inward hopping of N at the Rh (100) facet, starting at the energetically preferred surface site and ending at the preferred site in the first 2.15 Å below the surface, 1.7 N atoms/nm² by r2SCAN+rVV10 on rescaled rev-vdW-DF2 geometries => ZPE-uncorrected overall barrier 1.70 eV
a-InZnO (In:Zn = 5:1), In atom (bonded to 6 O; 2.61 Å from the defect) at interstitial H (charge +1; as a hydroxyl; nearest metals In at 2.4 Å, Zn at 2.5 Å, In at 2.6 Å, Zn at 2.9 Å and In at 3.2 Å) by r2SCAN meta-GGA (remark: such values missed their lab check, which had only other elements; a learned potential made the glass) => C_Q (e²qQ/h) of ¹¹⁵In 115 MHz, quadrupolar asymmetry parameter η_Q 0.81
reaction of W(O)2(OH)(OW(O)2(OH)) with HCl in water to yield W(O)2Cl(OH) and W(O)2(OH)2, solutes in molecular (undissociated) form, 1 M in pure water, implicit solvation only by PBE0-D3(BJ)/SMD//B3LYP-D4 (remark: checked against only a few measurements) => ΔG_rxn at 25 °C -6.2 kJ/mol
h-boron nitride (space group P63/mmc), Rh_B defect by r2SCAN+rVV10 with HSE06 band edges (remark: a charge may not be stable) => q_max (stable charge states) 2 e, lowest stable charge state q -3 e
MgO (space group Fm-3m), Hf on Mg's site, in its lowest form at each charge by HSE06 hybrid DFT (remark: the supercell may bias an open shell's anisotropy; not checked against measurements) => minimum dE_f/dε over defect orientations for biaxial tensile strain in the (001) plane, q = +1, E_F at the VBM -154 meV/%, biaxial strain coefficient of the defect formation energy ((001) plane, tensile positive), highest value over all orientations, charge state +1, Fermi energy at the valence-band edge -105 meV/%, lowest slope of formation energy vs. tensile strain among defect orientations, uniaxial stress along [110], charge +1, Fermi level at the valence band maximum -73 meV/%, strain coefficient of the formation energy (tension positive) for uniaxial loading along [110] with free lateral relaxation, most positive over orientations, charge +1, Fermi level at E_V -50 meV/%
P4mm PbTiO3(001) slab between two SrO-terminated SrRuO3(001) electrodes held at the same potential, 17 cation planes thick, ending in TiO2, cubic perovskite SrRuO3 strained to fit the film, abrupt single-domain model, with Zr in place of all the outermost cations at its top interface, polarized toward the top interface by r2SCAN+rVV10 (remark: not checked against measurements; sensitive to spin; a band edge is near the Fermi level in r2SCAN+rVV10, so carriers may spill into the film; sensitive to spin in the reference capacitor; carriers spilled into the film in r2SCAN+rVV10, so barriers and fields reflect a pinned band edge, not the interface in the reference capacitor) => change in electron barrier height at the top interface relative to the stoichiometric interface 0.27 eV
gaseous Ge(OEt)4, name: tetraethoxygermane by r2SCAN-D4//ωB97X-D3(BJ) (remark: not checked against measurements) => vertical ionization energy 8.91 eV, AIE 8.76 eV
amorphous In-Zn oxide (In:Zn = 1:2), Zn atom (bonded to 4 O at 1.89 to 2.12 Å), defect-free, quenched sample 2 by HSE06 on r2SCAN geometries (remark: such values missed their lab check; a learned potential made the glass) => ⁶⁷Zn quadrupole coupling C_Q (eQV_zz/h) -28.5 MHz
interstitial hydrogen in amorphous indium gallium zinc oxide (In:Ga:Zn = 2:3:1), site average by HSE06 (relaxed in HSE06) (remark: a learned potential made the glass; not checked against measurements; the RPA puts such levels lower in energy) => energy below the CB edge at which the +1 and -1 charge states have equal formation energies (only the hydride counted for -1) -0.80 eV
clean β-Ga2O3(010) slab, surface Ga atom (bonded to 3 O, and to Cl of the adsorbate; 0.1 Å above the adsorbate-free surface's top heavy atom) beside the adsorbed product of the step MoO2Cl2 → MoO2Cl* + Cl*, adsorbate coverage of 0.73 per nm² by r2SCAN on r2SCAN+rVV10 geometries (remark: the surface is metastable, as it has a lower form; the product may have lower forms) => ground-state Bader charge of Ga 1.80 e, Bader charge on core-ionised Ga, counting the hole's positive charge 2.16 e
hydroxylated m-HfO2(-111) with terminal and bridging OH coverages of 2.3 and 2.3 nm⁻², Cl atom (bonded to Hf of the surface; accepting an H bond from O) of reacted Si(nPr)Cl3 (split into C3H7Cl2Si (on Hf and O) and Cl (on Hf)), adsorbate coverage of 0.76 per nm² by HSE06 ΔSCF on r2SCAN+rVV10 geometries (remark: its lab check passed, but had no case like this; other products may be lower) => Cl 2p3/2 XPS binding energy referred to the vacuum level of the surface before adsorption and calibrated to a single measured peak 202.82 eV
Ir (space group Fm-3m), in tension along [100], other stresses relaxed by r2SCAN meta-GGA (remark: past the first instability in r2SCAN) => energy relative to the unstrained structure at 12.5% tensile strain 275.4 meV atom⁻¹, energy relative to the unstrained structure at 15% tensile strain 372.3 meV atom⁻¹, energy relative to the unstrained structure at 17.5% tensile strain 474.0 meV atom⁻¹, energy relative to the unstrained structure at 20% tensile strain 577.8 meV atom⁻¹, energy relative to the unstrained structure at 22.5% tensile strain 681.9 meV atom⁻¹, energy relative to the unstrained structure at 25% tensile strain 785.1 meV atom⁻¹
isolated slab of 5 cation layers cleaved from bulk rutile SnO2 (P42/mnm) along the (100) plane, pristine surface by HSE06 on r2SCAN+rVV10 geometries (remark: this method missed its lab check; the k-mesh can miss a band edge) => depth of the bulk valence band maximum below the average of the two surface vacuum levels 9.28 eV
nonpolar o-phase (Pbcn) ZrO2 (001) film with 2 layers of metal ions and vacuum on both sides, bare slab, Miller indices for a 5.0 × 5.6 × 5.2 Å cell by r2SCAN+rVV10 (remark: not checked against measurements; the Pbcn crystal isn't quite a minimum; the film left that phase as it relaxed, and what it became depends on the search) => mean effective coordination number CN_eff for cation plane 1 from the top surface and its counterpart from the bottom surface 4.9
gaseous CuCp(PMe3)⁺, doublet, cation of: (cyclopentadienyl)(trimethylphosphine)copper by ωB97X-D3(BJ) => shortest central atom–ligand distance d(Cu–C) 2.189 Å, longest Cu(center)–C(ligand) distance 2.271 Å, Cu–P distance 2.227 Å, angle between the Cu–Cp centroid vector and the Cu–P bond 152 deg
N on O's site in a stack of monoclinic HfO2(010) between Mo(110) electrodes with 5.6 more O per nm², 7.3 Å from the electrode's outer plane at interface 1, in the monoclinic HfO2, at a site bonded to 3 Hf, 9.4×10¹³ per cm² by HSE06 hybrid DFT (remark: one site in one model; not checked against measurements) => E_f at the electrode's E_F (N2 and O2 molecule references) 3.78 eV
RuAl (ruthenium aluminide) (space group Pm-3m), Ru vacancy at the antiphase boundary on (110), displacement vector 1/2[1-11], after lateral displacement from the ideal structure by RPBE on r2SCAN geometries (remark: not checked against measurements) => segregation energy at the site closest to the fault plane (negative = bound) 0.449 eV, segregation energy at the lowest-energy site near the fault (negative = bound) -0.021 eV
pristine Co(0001), reaction [C2H3O2]* + Ru(tmm)(CO)3 → [C2H3O2]Ru(tmm)(CO)2* + CO (Ru(tmm)(CO)3 = tricarbonyl(trimethylenemethane)ruthenium) at a full inhibitor layer of acetic acid (bound by AcOH → C2H3O2* + ½ H2; 6.8 per nm²), less one molecule per cell,, 1.47 nm² supercell, gas pressure 10 Pa by transition-state theory on optB88-vdW//r2SCAN+rVV10 (remark: not checked against measurements; an upper limit; from a constrained structure, not a true saddle; the final products' energy is unknown; the true top may be higher; with estimated vibrations) => log10 of the site-normalised net rate (s⁻¹) at 150 °C, parallel reactions not considered -12.6, log10 of the site-normalised net rate (s⁻¹) at 250 °C, parallel reactions not considered -10.5, log10 of the site-normalised net rate (s⁻¹) at 350 °C, parallel reactions not considered -9.0
cubic SiC (3C, F-43m) with 3.7% of the carbon atoms replaced by tellurium (1.8×10²¹ cm⁻³), neutral dopants on a regular lattice, r2SCAN cell of the dopant-free crystal, SOC off by r2SCAN meta-GGA (remark: the same calculation in HSE06 missed its lab check; its carriers just fill a band of the ordered array, and might be free in a random alloy) => calculated ΔE_g on doping (host-like band edges) -0.543 eV
a-TiO2 with a surface OH coverage of 4.1 per nm², reaction O-H* + MoO2Cl2 → O-MoO2Cl* + HCl at a full inhibitor layer of butanethiol (bound by BuSH + OH* → C4H9S* + H2O; 2.7 per nm²), less one molecule per cell,, 1.46 nm² periodic slab model by r2SCAN+rVV10 (remark: not checked against measurements; one patch of a glass that a learned potential made) => E_TS relative to the separated reactants -0.36 eV, transition-state energy relative to the adsorbed state 1.16 eV, transition-state destabilization by the inhibitor (positive if raised), inhibited minus uninhibited surface at their respective best sites 0.51 eV, energy of the adsorbed products relative to the separated reactants -0.62 eV, overall reaction energy, separated reactants to separated products -0.36 eV
gaseous GaEt⁺, doublet, cation of: ethylgallium by ωB97X-D3(BJ) => distance from the gallium centre to a ligand carbon atom 2.175 Å
lanthanum-doped tetragonal Hf0.5Zr0.5O2 (space group P42/nmc) with La on 6.25% of its cation sites and compensating vacancies on 1.56% of its O sites, σ = 0, single SQS configuration, Hf15Zr15La2O63 by r2SCAN+rVV10 (remark: the tetragonal cell is distorted, and is tetragonal only on average; the atoms moved further after the cell was relaxed, which leaves some stress) => Born effective charge Z* of La (average) 4.27 e, Born effective charge Z* of Hf (average) 5.26 e, Born effective charge Z* of Zr (average) 5.36 e, Born effective charge Z* of O (average) -2.66 e
gaseous Nb(vinyl)Cl4, name: tetrachloro(vinyl)niobium by ωB97M-V//ωB97X-D3(BJ) => niobium 4d content of the orbital containing the added electron in the relaxed negative ion 71 %, chlorine 3p content of the orbital containing the added electron in the relaxed negative ion 19 %, share of the attached electron's orbital in the relaxed anion not accounted for by the isolated atoms' occupied shells 5 %, root-mean-square orbital radius r_rms of the excess electron (relaxed anion) 1.7 Å
Al3Sc (scandium trialuminide) (space group Pm-3m), vacancy-assisted sodium migration, Al sublattice, paired with V_Al, rich limits at the elemental references or the onset of spontaneous vacancy formation, other compounds not considered by optB86b-vdW on r2SCAN geometries (remark: the same calculation in r2SCAN missed its lab check; diffusion in real samples may be far faster) => diffusion activation energy at the equilibrium vacancy concentration under Al-rich conditions 2.41 eV, diffusion activation energy at the equilibrium vacancy concentration under Sc-rich conditions 1.77 eV
gas-phase reaction Ag(hfac)(N2) → Ag(hfac) + N2, hfac: hexafluoroacetylacetonato by a collision-limit estimate on ωB97M-V//PBE0-D3(BJ) (remark: not checked against measurements; at the collision or kT/h limit) => log10 of an upper bound on the high-pressure rate constant in s⁻¹ at 200 °C 13.0, log10 of an upper bound on the high-pressure rate constant in s⁻¹ at 300 °C 13.1, log10 of an upper bound on the high-pressure rate constant in s⁻¹ at 400 °C 13.1
amorphous 2:1:2 indium-gallium-zinc oxide, O atom (bonded to 1 In and 3 Zn; 3.17 Å from the defect) at an O vacancy holding one H (charge -1; as H on metal; the missing O was bonded to 2 In and 2 Zn; nearest metals Zn at 2.0 Å, In at 2.1 Å, In at 2.3 Å, Zn at 2.4 Å and Ga at 2.7 Å) by LAK on r2SCAN geometries (remark: such values missed their lab check; a learned potential made the glass; it may ionize in a larger cell; metals trap two of the electrons, and in HSE06 such forms are almost never as stable as charge +1) => ¹⁷O C_Q 1.42 MHz
P42/nmc tetragonal Hf0.5Zr0.5O2 containing 37.5% titanium on the metal sites, σ = 0, single SQS configuration, Ti12Hf10Zr10O64 by HSE06 on r2SCAN+rVV10 geometries (remark: the same calculation in r2SCAN+rVV10 missed its lab check; the tetragonal cell is distorted, and is tetragonal only on average) => energy relative to the monoclinic phase 46.6 meV per formula unit
Ga substituting for one Mo atom in the first layer of the Mo(111) surface by BEEF-vdW on rescaled rev-vdW-DF2 geometries (remark: the same calculation in rev-vdW-DF2 missed its lab check on pure metals) => energy change on replacing one molybdenum atom with gallium drawn from gaseous GaH3 less 3/2 H2, the removed atom going to solid molybdenum -2.80 eV, segregation energy E_seg with respect to the same type of site at a depth of 5.2 Å (negative if this site is favoured) -1.78 eV
two-atom system of uncharged Rh and Bi in free space, lowest-energy state found, classical scattering from the repulsive branch, as a function of c.m. collision energy by scalar-relativistic Hartree-Fock (remark: not checked against measurements) => momentum-transfer cross section at 100 eV 5.88 Å², momentum-transfer cross section at 300 eV 3.83 Å², momentum-transfer cross section at 1000 eV 2.19 Å², momentum-transfer cross section at 3000 eV 1.22 Å²
amorphous 1:1:2 indium-gallium-zinc oxide, O atom (of a hydroxyl; neighbours Ga at 1.90 Å (which has 4 O), Zn at 2.07 Å (5 O); H at 0.978 Å; 0.98 Å from the defect) at interstitial H (charge +1; as a hydroxyl; nearest metals Ga at 2.4 Å, Zn at 2.6 Å, Zn at 2.8 Å, Ga at 2.8 Å and In at 3.0 Å) by LAK on r2SCAN geometries (remark: such values missed their lab check; a learned potential made the glass) => ¹⁷O C_Q -5.87 MHz, quadrupolar asymmetry parameter η_Q 0.73
a-InGaO (In:Ga = 1:5), Ga atom (neighbours O at 1.88, 1.93, 2.00 and 2.16 Å; H at 1.55 Å; nearest metal Ga at 2.83 Å; 1.55 Å from the defect) at an O vacancy holding two H (charge +2; as one H on metal and a hydroxyl; the missing O was bonded to 3 Ga; nearest metals Ga at 2.0 Å, Ga at 2.2 Å, Ga at 2.6 Å, Ga at 3.2 Å and Ga at 3.4 Å) by LAK ΔSCF on r2SCAN geometries (remark: not checked against measurements; a learned potential made the glass; without the cell's charged background, about 0.2 eV higher per unit of positive charge) => ΔE_B(Ga 2p) with respect to the pristine-film Ga average -0.09 eV
clean amorphous InGaZnO4 surface, surface O atom (bonded to Ga, and to Mo of the adsorbate; 0.3 Å above the adsorbate-free surface's top heavy atom) beside reacted MoO2Cl2 (split into ClMoO2 (on Ga and O) and Cl (on Zn)), adsorbate coverage of 0.86 per nm² by r2SCAN+rVV10 (remark: one small patch, and a learned potential made the glass; other products may be lower) => bonded O–Ga distance 1.90 Å, bond length between surface O and adsorbate Mo 1.78 Å